AlGaAs₂ (100) [zincblende (110)] deposited on orthorhombic perovskite BaTiO₃ (010)
functional: r2SCAN+rVV10 with HSE06 band edges
valence offset (film less substrate): 3.41 eV
conduction offset (film less substrate): 1.64 eV

ZnS0.75Se0.25/ZnS on ZnS(001)
functional: HSE06 with spin–orbit coupling
electron barrier from the first layer into the second: 0.0626 eV
hole barrier from the first layer into the second: 0.313 eV
calculated first layer's gap: 3.01 eV
calculated second layer's gap: 3.39 eV

2D heterostructure CdI₂/HfNBr
functional: r2SCAN+rVV10
binding energy: 11.3 meV/Å²
spacing: 3.66 Å
interface dipole: 0.0218 eV

YSi/SiGe (110)
functional: DFT-r2SCAN
interface energy: 0.707 J/m²

BaTiF₆ (011̄2) deposited on SrZrN₂ (101̄4)
functional: r2SCAN+rVV10 with HSE06 band edges
valence offset (film less substrate): -6.02 eV
conduction offset (film less substrate): -0.525 eV

AlP (111)B grown on hexagonal ZnS (0001)A [4H polytype], coincidence cell 2
functional: r2SCAN+rVV10
work of separation: 2.77 J/m²
shortest distance across: 2.34 Å
interface dipole: 0.313 eV

Si₃Ge (210) [diamond structure (310)] grown on Pb₂ZrTiO₆ (100) [perovskite (110)]
functional: r2SCAN+rVV10
shortest distance across: 1.68 Å
interface dipole: 2.87 eV

ZrB₂ (101̄1) grown on AgGaTe₂ (110)
functional: r2SCAN+rVV10
shortest distance across: 2.07 Å
interface dipole: -0.227 eV